Simulation summary

Mg$_6$ZnHgSe$_6$Te$_2$ (space group Cm); optB86b-vdW+U (remark: doubtful: it includes the strain energy of another functional's geometry); energy of mixing from Mg3ZnSe3Te and Mg3HgSe3Te in the Pm structure: 0.532 meV/atom